Simulation summary

r²SCAN with semicore states run on InGaZnO4 in a low-density amorphous state at 5.53 g/cm³, O atom (bonded to 3 In and 1 Zn at 2.10 to 2.29 Å), sample 5, generated by quenching, no defect introduced (remark: such values missed their lab check; a learned potential made the glass) finished: quadrupole coupling C_Q of ¹⁷O = 2.25 MHz